Calculated properties

Calculations on the Ni_Co defect in TaNbRu5Co in P4/mmm (1 out of 4) with BEEF-vdW yield an electronic DOS in a window of about ±0.4 eV centered on the Fermi energy of 1.087 states/eV per atom. With optB88-vdW, we obtain for Ni substituting for Ru in Sr2RuNbO6 in Fm-3m (1 in 4) an electronic DOS in a window of about ±0.4 eV centered on the Fermi energy of 0.336 states/eV per atom, a spin polarisation near the Fermi level of -35.18 %, a total spin magnetic moment of the cell of 5.449 Bohr magnetons and a highest spin moment of any atom of 1.451 Bohr magnetons. Calculations on the O_B defect in dimanganese boride in I4/mcm (x_O = 25%) with HSE06 yield an electronic DOS in a window of about ±0.4 eV centered on the Fermi energy of 0.483 states/eV per atom. Calculations on Ti substituting for Nb (next to 4 Ge, 4 Nb, 4 Ni and 1 Si) in Nb2Ni2GeSi in P4mm (1 in 8) with PBEsol yield an electronic DOS in a window of about ±0.4 eV centered on the Fermi energy of 0.717 states/eV per atom. With SCAN+rVV10, we obtain for the neutral O_i defect in AgAl in P2_1/m (simulation box of 32 atoms) an electronic DOS in a window of about ±0.4 eV centered on the Fermi energy of 0.222 states/eV per atom. With HSE12, we obtain for Pt7ZnSi2 in I4/mmm an electronic DOS in a window of about ±0.4 eV centered on the Fermi energy of 0.268 states/eV per atom. Calculations on the Ni_Nb defect in L10 NbIr (1 out of 16) with PBEsol yield an electronic DOS in a window of about ±0.4 eV centered on the Fermi energy of 0.792 states/eV per atom. With r2SCAN+SOC, we obtain for Tl substituting for Al (12-fold site) in Sr3Al11 in C2/m (1 in 22) an electronic DOS in a window of about ±0.4 eV centered on the Fermi energy of 0.359 states/eV per atom. With HSE06, we obtain for Sn substituting for Bi in Ag4BiSb in F-43m (1 in 4) (remark: doubtful) an electronic DOS in a window of about ±0.4 eV centered on the Fermi energy of 0.337 states/eV per atom. With optB88-vdW, we obtain for W substituting for In in Nb3In in Pm-3n (1 in 8) an electronic DOS in a window of about ±0.4 eV centered on the Fermi energy of 1.175 states/eV per atom. Calculations on HfTi2C in Cmmm with r2SCAN yield an electronic DOS in a window of about ±0.4 eV centered on the Fermi energy of 0.761 states/eV per atom. With r2SCAN, we obtain for the neutral Va_N defect (next to 1 Hf and 5 Ti) in HfTi4NbN6 in Pm (simulation box of 24 atoms) an electronic DOS in a window of about ±0.4 eV centered on the Fermi energy of 0.393 states/eV per atom.